| Compound | Symmetry | Case | expt. | Functional | Result |
|---|---|---|---|---|---|
| cubic TiNbSi2 | No. 225 | - | - | MACE-MPA-0 (machine-learned potential) | heat of formation -0.3 eV per atom |
| W3MoS2Te6 | Pm | - | - | DFT (LDA) | average DOS within approximately ±0.4 eV of the Fermi level 0.313 states/eV per atom |
| cubic BaTi2SnO6 | No. 225 | - | - | SevenNet-l3i5 (machine-learned potential) | heat of formation -2.6 eV per atom |
| BaSrW2O8 | I-4 | +2.25% biaxial strain in the (001) plane | - | DFT-PBEsol | calculated E_gap 4.5 eV |
| TiPbCSn | P3m1 | at 2 GPa | - | DFT (LDA) | mean atomic volume 19 Å^3/atom |
| hexagonal PdNiAs | No. 189 | +2.4% uniaxial strain parallel to [11-20] | - | optB88-vdW | mean atomic volume 15 Å^3/atom |
| rock-salt NaF | - | - | a = 4.61 Å (rocksalt), density = 2.79 g/cm³ (cubic, single crystal, 298 K) | DFT-PBE | unit-cell parameter a 4.697 angstrom; ρ 2.692 g cm⁻³; nearest-neighbor distance averaged over all atoms 2.348 angstrom |
| trigonal HfSnS2Se2 | No. 156 | at p = 4 GPa | - | GW (G₀W₀@PBE) | calculated E_gap 1.0 eV |